Computed values

Formula & System & Theory & Remark & QCC C_Q for In-115 [MHz] & Electric-field-gradient (EFG) asymmetry η \\
\hline
low-density non-crystalline InGaZnO4 (mass density 5.24 g/cm³) & In atom (bonded to 6 O; 3.83 Å from the defect) (the lower in coupling of 2 such) at an O vacancy holding one H (charge +1; as H on metal; the missing O was bonded to 2 In and 1 Zn; nearest metals In at 2.0 Å, In at 2.1 Å, Zn at 2.2 Å, Zn at 3.1 Å and Ga at 3.2 Å) & r2SCAN meta-GGA & such values missed their lab check, which had only other elements; a learned potential made the glass; the sign means little, as η is near 1 & -82 & 0.95 \\